LiZnP (space group F-43m), carriers: holes | PBEsol, with HSE06's band energies | μ<sub>p</sub> along the axis of maximum hole mobility, from full matrix elements: 160 cm²/(V s) | product of the hole mobility and the 3/2 power of the relative DOS effective mass: 150 cm²/(V s) | momentum scattering time of holes: 39 fs | fraction of hole resistivity due to acoustic-phonon scattering: 20 % | m*<sub>DOS</sub>,h (HSE06 bands): 0.95 m₀